At the RPBE//r2SCAN+rVV10 level, the reaction Ga(C2H5)3(g) + H* → Ga(C2H5)2* + C2H6(g) (exchange with a surface group; the molecule's C atom bonds to the surface group's H atom, and the rest of the molecule stays on the surface) at a surface In atom on H-covered InN(0001) (H on three top atoms in four, 1.30 nm² cell) (remark: not checked against measurements) shows an energy of adsorption before reaction, with negative values for bound states of 0.06 eV, a reaction energy with both reactants and products at infinite separation of -1.08 eV, an E$_{rxn}$ with the gaseous product still adsorbed, relative to the separated reactants of -0.94 eV and a desorption energy of the gas-phase product of -0.14 eV.
According to a mean-field microkinetic model on RPBE//rev-vdW-DF2 (worse than guessing on published processes), thermal Ni(CH2CHCH2)Cp/CH$_3$CH$_2$I/H$_2$ ALD of Ni on Ni(111) (doses: 10 Pa for 2 s then 100 Pa for 10 s then 100 Pa for 10 s, with 5 s purges) (remark: this model missed its lab check; the model has no sink for the precursor's carbon, so any that stays limits growth; no growth of Ni; that may be false, as this functional puts deposition too far uphill) has a net growth per cycle (GPC) of Ni at 100 °C of 0.00 atoms/nm², a net growth per cycle (GPC) of Ni at 200 °C of 0.00 atoms/nm², a net growth per cycle (GPC) of Ni at 300 °C of 0.00 atoms/nm² and a net growth per cycle (GPC) of Ni at 400 °C of 0.00 atoms/nm².
At the r²SCAN level, one additional O atom incorporated in an amorphous Ni$_{50}$Ta$_{50}$ matrix (mean across simulation boxes, uncorrected for zero-point motion) (remark: not checked against measurements; the glass itself settled at a site, which makes this unsure; a most stable site has a host atom moved to another place, and a lower one may have been missed; for H in metallic glasses such barriers are mostly above the measured ones; a learned potential made the glass) shows an E$_a$,diff of 2.11 eV.
At the RPBE level, diffusion of the pair of substitutional Zr and a vacancy on Si sites along the (211) twin boundary in C11b WSi2 (remark: not checked against measurements; may be too low, as the bulk's cell is small) shows an E$_{seg}$ relative to the same defect in bulk WSi$_2$ (negative = bound) of -2.85 eV.
At the HSE06 level, Mg on Zn's site next to a vacancy of In in InGaZnO4 (P2/m) (with its cations ordered, on the In site with 6 O neighbours at a mean 2.19 Å, net spin 1 μB at charge -2 and 0 μB at charge -3) (remark: the same atoms are lower as another defect; the pair isn't bound at some charges; the carrier changes its orbital on the way; such barriers missed their lab check, and real ones can be far lower) shows a classical activation energy for electron capture at charge -2, from the CC diagram of 0.01 eV, a Marcus activation energy for electron capture by the defect in charge state -2 of 0.03 eV and a Marcus-theory energy barrier to hole capture, initial charge -3 of 0.04 eV.
At the ωB97X-D3(BJ) level, the transition state of the gas-phase ligand exchange SiH2(OCH3)2 + BH3 → SiH3OCH3 + BH2OCH3 (singlet path) shows an absolute frequency of the imaginary mode of 116 cm-1, a Si–B distance for the extra bond between the two reactants of 2.35 Å, a Mayer bond order for the additional inter-reactant Si-B bond of 0.22 and a q$_{Hirshfeld}$ (first reactant fragment) of 0.10 e.
At the finite-field PBEsol level, those unreacted O-H bonds that were held in place (4 per cell) around the step O-HfI3* + NH3 → O-HfI2(NH2)* + HI (earlier: HfI4 binds at O-H and loses I as HI) on OH-terminated α-cristobalite SiO$_2$(101) with 4.9 single Si-OH groups per nm² (1.6 nm² supercell) (remark: not checked against measurements; another conformer than in r2SCAN+rVV10; the product may have lower forms; each bond is taken as a local mode) shows a summed IR stretch intensity (after the step, E ⊥ surface) of 155 km/mol.
According to PBEsol on r2SCAN geometries, Y diffusing by the vacancy mechanism in cubic ZrN (Fm$\bar{3}$m) (substitutional on the Zr site, paired with a Zr vacancy, chemical potentials limited by the elemental phases or spontaneous vacancy formation, competing compounds neglected) (remark: the same calculation in r2SCAN missed its lab check; diffusion in real samples may be far faster) has a Zr-rich activation energy for diffusion via equilibrium vacancies of 7.49 eV and a N-rich activation energy for diffusion via equilibrium vacancies of 4.52 eV.
At the HSE06 level, interstitial Ru in α-Al2O3 (R-3c) (charge -1, spin 1/2, about C1 symmetry, nucleus: Al with 6 O at 1.86 to 2.05 Å, 2.88 Å from the atom with the most spin) (remark: this charge is never the stable one; the isotropic part lacks core polarization) shows a smallest-magnitude principal value of the ²⁷Al hyperfine tensor of -7.62 MHz, an aluminum-27 A-tensor principal value ranked second by magnitude of -11.5 MHz and a principal ²⁷Al hyperfine coupling of largest magnitude of -11.6 MHz.
At the rev-vdW-DF2 level, an ordered monolayer of the amine C6H7N (R-NH2 → RNH2*, R = phenyl) on bare (10$\bar{1}$0) surface of AlN (Γ = 3.24 molecules nm⁻², 1/cell) (remark: this kind of calculation missed its lab check; such changes were mostly too negative; protons moved, so the layer isn't quite the equation's product) shows a ΔΦ (vacuum level shift, no band bending) of -0.81 eV.
At the ωB97M-V/SMD//B3LYP-D4 level, the acid hydrolysis of the Si–F bond in Si(SiH$_3$)$_3$–F (a cluster model of halogen-etched silicon) by H$_3$O⁺ in aqueous solution (extra explicit H2O: 6, etchant: 1 mol/L, pathway: direct, no adduct) (remark: this method missed its lab check; probably too high, as the hydronium must stay beside the bond) shows a G$_{rel}$ of the reactant complex (RC) at 25 °C, with the infinitely separated reactants set to zero of 31.6 kJ/mol, a transition-state free energy at 25 °C for silicon–oxygen bond formation, silicon–fluorine bond cleavage and 2 hydrogen transfers, referenced to infinitely separated reactants of 58.1 kJ/mol and a Gibbs free energy of the product complex relative to the separated reactants at 25 °C of 47.5 kJ/mol.
According to optB88-vdW//rev-vdW-DF2, CH$_3$CH(CH$_3$)OH* → CH$_3$CH(CH$_2$)OH* + H* on Ru(0001) with 1.3 hfac ligands per nm² preadsorbed (1.59 nm² cell, hfac: hexafluoroacetylacetonate) (remark: the same calculation in rev-vdW-DF2 missed its lab check on clean surfaces' barriers) has an activation energy (E$_a$) relative to the adsorbed reactant state of 0.71 eV.
At the GGA-PBEsol level, randomly placed interstitial O atoms in hexagonal VSi$_2$ (P6$_2$22) (12.2 for every 100 sites of the host lattice, starting from ferromagnetic order) (remark: the interstitials may not be on their most stable site) shows a theoretical density of 4.56 g/cm3 and a volumetric strain with respect to the ideal crystal with an equal number of sites (error bar of at least 0.5 percentage points) of 9.7 %.
At the rev-vdW-DF2 level, the reaction Si2Cl6* → 2 SiCl3* on Co/Si-terminated CoSi(100) precovered with 2.6 acac per nm² (1.56 nm² cell, acac: acetylacetonate) (remark: a lower path, on which other bonds change too, may exist) shows a TS bond distance of the cleaving Si–Si bond of 3.12 Å, a TS imaginary mode frequency with a frozen slab (absolute value) of 117 cm-1, a q$_{ads}$(TS), net Bader charge of -1.05 e and a zero-point energy correction to the forward activation energy of -0.06 eV.
At the HSE06 level, the Be–Zr complex (Be$_{Ga}$–Zr$_{Ga}$) in β-Ga$_2$O$_3$ (charge +1, spin 1/2, on the Ga site with 4 O at a mean 1.84 Å and the Ga site with 6 O at a mean 2.00 Å, about C1 symmetry, nucleus: Ga with 6 O at 1.91 to 2.11 Å, 2.11 Å from the atom with the most spin) (remark: the isotropic part lacks core polarization) shows a gallium-69 contact hyperfine constant of -45.3 MHz and an anisotropic part (A∥ − a$_{iso}$)/2 of the ⁶⁹Ga hyperfine interaction of -0.79 MHz.
At the PBEsol ΔSCF on r2SCAN+rVV10 geometries level, a C atom (bonded to 3 H and C) of intact adsorbed Si(nPr)Cl3 on hydroxylated anatase TiO2(001), with 4.7 terminal OH per nm² (coverage 0.78 per nm²) (remark: its lab check passed, but had no case like this; the real surface's full reconstruction is left out) shows a C 1s binding energy (referenced to the vacuum level of the adsorbate-free surface, calibrated to one measured line) of 289.76 eV.
According to TASK on r2SCAN geometries, P-4m2 InAlP$_2$ with 3.4×10²⁰ Cd atoms/cm³ occupying 3.12% of the Al positions (atomically ordered alloy, neutral dopants on a regular lattice, r2SCAN cell of the dopant-free crystal, SOC off) (remark: not checked against measurements) has a depth of the Fermi level below the VBM (pristine host, same hole density, compensating jellium) of 0.155 eV.
At the r2SCAN-D4/SMD//B3LYP-D4 level, aqueous-phase rupture of the Si–N linkage in Si(CH$_3$)$_3$-NHSiH$_3$, a cluster mimicking SiCN, by a pair of HF molecules (3 extra explicit H2O, [preassociated etchant] = 1 M, associative mechanism) (remark: this method missed its lab check; in ωB97M-V/SMD it lies below a neighboring minimum, so is no barrier from that side) shows a Gibbs free energy of TS2 (Si–N bond cleavage) relative to the separated reactants at 25 °C of 18.9 kJ/mol.
According to HSE06, the Ca–N complex (Ca$_{Hf}$–N$_{O}$) in baddeleyite-type HfO$_2$ (ground-state configuration in each charge state) (remark: the supercell may bias an open shell's anisotropy; its two charges lie on unlike sites or axes; not checked against measurements) has a thermodynamic transition level ε(+2/+1) relative to the valence band maximum at a hydrostatic volumetric strain of -1.5% of 1.736 eV, a thermodynamic transition level ε(+2/+1) relative to the valence band maximum at a hydrostatic volumetric strain of +1.5% of 1.731 eV, a defect level E(+2/+1) − E$_v$, (001) biaxial strain of -2% of 1.703 eV, a defect level E(+2/+1) − E$_v$, (001) biaxial strain of +2% of 1.790 eV, a defect level E(+2/+1) − E$_v$, uniaxially stressed along [100] to -1% strain of 1.760 eV and a defect level E(+2/+1) − E$_v$, uniaxially stressed along [100] to +1% strain of 1.694 eV.
At the r2SCAN+rVV10 level, the antipolar Pbca phase of HfO$_2$ with Ba substituted on 6.25% of the cation sites and 3.12% of the O sites vacant for charge compensation (coherent with the (001) plane of the polar phase at 0% biaxial strain, in its own most stable orientation, one SQS supercell (Hf$_{30}$Ba$_2$O$_{62}$)) (remark: not checked against measurements) shows a shortest lattice parameter of the pseudocubic cell of 5.013 Å, an intermediate edge length of the pseudocubic cell of 5.101 Å and a pseudocubic long-axis length of 5.278 Å.
According to HSE06 on r2SCAN geometries, an In atom (bonded to 6 O; 3.40 Å from the defect) at an O vacancy holding two H (charge +2; as one H on metal and a hydroxyl; the missing O was bonded to 3 Ga; nearest metals Ga at 1.9 Å, Ga at 2.0 Å, Ga at 2.4 Å, In at 3.3 Å and Ga at 3.3 Å) in amorphous ternary oxide containing indium and gallium in a mole ratio of 1 to 1 (remark: such values missed their lab check, which had only other elements; a learned potential made the glass) has an indium-115 quadrupolar coupling C_Q of 202 MHz.
According to RPBE ΔSCF on r2SCAN+rVV10 geometries, a Ti atom (in C9H21O3Ti; bonded to 3 O, and to N of the surface) of the adsorbed product of the step N-H* + Ti(OiPr)4 → N-Ti(OiPr)3* + iPrOH on TiN(111) slab capped by a complete layer of NH in place of the next N plane (θ = 1.08 nm⁻²) (remark: not checked against measurements; an idealized termination; the product may have lower forms; less sure for a transition metal in a compound) has a core-level Ti 2p3/2 binding-energy shift (relative to Ti bonded to 4 O in gaseous Ti(OiPr)4, after adding the adsorbate-free surface's work function) of -3.63 eV.
At the r²SCAN level, fcc Ir Σ5 (001) twist grain boundary containing C (A = 0.74 nm² per solute) (remark: not checked against measurements) shows an interstitial free-surface segregation energy relative to bulk Ir, solute left where the cleavage places it (negative when bound) of -1.97 eV.
According to r2SCAN ΔSCF on HSE06 geometries, a Ge atom (bonded to 3 Ge at 2.51 to 2.61 Å; 0.0 Å from the defect's centre; 0.2 Å into the Ge from the interface) at a Ge dangling bond (backed by three Ge) (charge -1; 0.2 Å into the Ge from the interface) in a stack of Ge(001) with an overlayer of HfO$_2$ (remark: atoms' shifts narrowly missed their lab check; one small model of the interface) has a XPS binding-energy shift of Ge 2p from the same atom's defect-free value of -0.92 eV.
According to HSE06, Sn incorporated on the La sublattice (Sn$_{La}$) in A-La$_2$O$_3$ (charge 0, spin 1/2, about C3v symmetry, nucleus: O with 1 Sn at 2.09 Å and 3 La at 2.46 to 2.56 Å, 2.09 Å from the atom with the most spin, mean of 3 alike) (remark: this charge is never the stable one) has a p contribution to the site's PAW-sphere spin magnetisation of 0.095 electrons.
According to GGA-PBEsol, the band of the Hf-Cl stretch of Cl bonded to Hf (mixed with the Hf-O stretch of O bonded to Hf and three Zr; one mode per cell) at the reacting site after the step O-H* + O-HfCl3* → (O)2HfCl2* + HCl (earlier: HfCl4 binds at O-H and loses Cl as HCl) on hydroxylated ($\bar{1}$11) surface of monoclinic ZrO$_2$ with 4.5 bridging OH groups per nm² (1.3 nm² supercell) (remark: such values missed their lab check in r2SCAN+rVV10; the product may have lower forms; less sure, as it couples to atoms that were held) has a harmonic vibrational wavenumber ν̃ of 346 cm-1.
According to TASK, a Si dangling bond (backed by three C) with B in place of the Si near the interface of SiO2 on the polar faces of 4H-SiC (model 3) (at a depth of 0.7 Å in 4H-SiC, measured from interface 1 between its Si face (0001) and SiO$_2$) (remark: one site in one model; one charge is only metastable; the same calculation in HSE06 missed its lab check) has a (-1/-2) charge transition level above the VBM of 4H-SiC of 3.43 eV.
According to PBE0-D3(BJ)/SMD//B3LYP-D4, the Si–Cl bond-breaking reaction of Si(SiH$_3$)$_3$–Cl, a cluster model for Si following halogen-based etching, with OH⁻(aq) (no further explicit waters, etchant at 1 mol/L, direct path with no adduct) (remark: this method missed its lab check; no saddle was found, so a constrained structure stands in for it; with so few waters the separated reactants lie too high, so the etchant seems too reactive) has a ΔG(separated reactants → TS, 25 °C) for concerted Si–O formation and Si–Cl cleavage of 24.6 kJ/mol.
At the harmonic transition-state theory on RPBE//rev-vdW-DF2 level, the reaction MoO$_2$Br$_2$* → MoO$_2$Br* + Br* on Si-terminated tetragonal MoSi$_2$(112) precovered with 4.0 N(CH$_3$)$_2$ per nm² (1.24 nm² surface supercell) (remark: the saddle has no imaginary mode on a rigid slab; the surface itself rearranges; any barrier to entering the layer is left out; may be too fast, as any rise to the separated fragments isn't counted) shows a log10 of the reactive uptake coefficient at 300 °C, excluding site blocking by the layer of -11.5.
At the r²SCAN level, an O atom (of a hydroxyl; neighbours Zn at 2.05 Å (which has 4 O), Zn at 2.08 Å (4 O), In at 2.48 Å (5 O); H at 0.968 Å; 0.97 Å from the defect) at an O vacancy holding two H (charge +2; as one H on metal and a hydroxyl; the missing O was bonded to 1 In, 1 Ga and 2 Zn; nearest metals Ga at 1.9 Å, Zn at 2.0 Å, In at 2.6 Å, Ga at 3.3 Å and Zn at 3.5 Å) in amorphous In-Ga-Zn oxide (In:Ga:Zn = 1:1:4) (remark: such values missed their lab check; a learned potential made the glass; the structure isn't a minimum in HSE06) shows a ¹⁷O quadrupolar coupling constant C_Q of -6.56 MHz and an EFG tensor asymmetry of 0.64.
At the r2SCAN+rVV10 level, an m-phase (P21/c) ZrO$_2$(001) capacitor with Rh(110) top and bottom electrodes shorted together (8 cation planes, same lattice as the polar phase, twofold axis a lying along the polar phase's long axis, fcc Rh electrodes strained onto the film, abrupt monodomain) (remark: not checked against measurements) shows a minimum principal strain of the electrode matched to the film (tensile positive) of -1.8 % and an upper principal value of the electrode's lattice-mismatch strain when fitted to the film (positive if stretched) of 0.0 %.
At the r2SCAN+rVV10 level, tetragonal P42/nmc ZrO$_2$ with Y and W substituting 12.5% and 6.25% of the cations, respectively (relaxed lattice parameters and positions (zero stress), one Zr$_{26}$Y$_4$W$_2$O$_{64}$ SQS, no configurational averaging) (remark: the tetragonal cell is distorted, and is tetragonal only on average) shows an average bond length of W of 1.865 Å.